PBE0 gives LiScS2 (P3m1) (on the lattice of LiGaS2) a calculated smallest direct gap of 4.168 eV.